Simulation summary

La3IrGa3Sn2 intermetallic (P-62m, no. 189) by r²SCAN -> electric field gradient asymmetry η at the lanthanum nucleus 0.29, electric field gradient (EFG) V_zz at iridium nuclei 2.09 ×10²¹ V/m², electric field gradient asymmetry η at the iridium nucleus 0.00
Hf2Ta3Ir intermetallic (P6_3/mmc, no. 194) by r²SCAN -> electric field gradient asymmetry η at the tantalum nucleus 0.81
Y12Co6Ag intermetallic (Im-3, no. 204) by r²SCAN -> electric field gradient asymmetry η at the yttrium nucleus 0.30
VIr2Pd intermetallic (Ama2, no. 40) by r²SCAN -> electric field gradient asymmetry η at the palladium nucleus 0.24
barium silver iridium bromide BaAg2IrBr8 (P-1, no. 2) by r2SCAN+rVV10 -> electric field gradient asymmetry η at the silver nucleus 0.25
Pd4Pt4Sb (I4/mmm) by r²SCAN -> electric field gradient asymmetry η at the palladium nucleus 0.29, electric field gradient (EFG) V_zz at platinum nuclei 6.85 ×10²¹ V/m², electric field gradient asymmetry η at the platinum nucleus 0.14
Ni2RuIr2 (Immm) by r²SCAN -> electric field gradient asymmetry η at the ruthenium nucleus 0.11
AgAu2CuMg2Sc2 (P-4m2, no. 115) by r²SCAN -> electric field gradient asymmetry η at the magnesium nucleus 0.22
rubidium sodium neptunium sulfide Rb4NaNp3S8 (R-3m, no. 166) by r2SCAN+rVV10 -> electric field gradient asymmetry η at the sodium nucleus 0.07